{"compound": "Ba2Zn2P3", "space_group": "C2/m", "system": "interstitial Cl", "method": "r²SCAN+rVV10", "change in cell volume induced by one extra chlorine atom [Å^3]": 53.8, "change in total magnetic moment of the cell on adding one Cl atom [μ_B]": 0.00}
{"compound": "BaSe3 (barium triselenide)", "space_group": "P-42_1m", "method": "G0W0@r²SCAN (with r²SCAN's spin-orbit coupling added)", "calculated Eg^dir (G0W0+SOC) [eV]": 2.32, "calculated minimum direct gap minus fundamental gap from G0W0 with spin-orbit coupling [eV]": 0.10}
{"compound": "Ag3AuCd(21-1) slab", "space_group": "P2_1/m", "method": "r2SCAN meta-GGA", "work function Φ [eV]": 4.39}
{"compound": "α-beryllia", "method": "r2SCAN meta-GGA", "incompressibility [GPa]": 225, "experiment": "bulk modulus 224 GPa (wurtzite)"}
{"compound": "Lu4Hf3O12", "space_group": "P-1", "method": "r²SCAN+rVV10", "cell volume per atom [Å³ per atom]": 12.4}
{"compound": "PrTiN2(001) slab", "space_group": "Pmmn", "method": "r2SCAN meta-GGA", "NH3 adsorption energy ΔE_ads in the molecular state from r2SCAN [eV]": -0.79}
{"compound": "Nb36CrSi23(102) slab", "space_group": "Pmm2", "system": "no spin", "method": "GGA-PBEsol", "surface energy σ [J/m2]": 2.55}
{"compound": "Gd2NCl3", "space_group": "P-1", "method": "r2SCAN meta-GGA", "remark": "the magnetic order is undecided", "magnetic moment per atom [Bohr magnetons per atom]": 0.00}
{"compound": "Lu2Ge2O7 (lutetium pyrogermanate)", "space_group": "C2/m", "system": "interstitial iron (Fe_i)", "method": "r2SCAN meta-GGA", "remark": "with the framework broken", "binding energy (BE) of one additional Fe atom [eV]": -3.17}
{"compound": "Nb6Sn5", "space_group": "Immm", "method": "r2SCAN meta-GGA", "cell volume per atom [Å³ per atom]": 20.1}
{"compound": "CuGa2AsTe2", "space_group": "I-4m2", "method": "DD-r²SCANH with spin-orbit coupling", "calculated Eg [eV]": 0.67}
{"compound": "In2V2O7", "space_group": "C2/m", "method": "r²SCAN+U+rVV10", "formation enthalpy [eV per atom]": -2.18}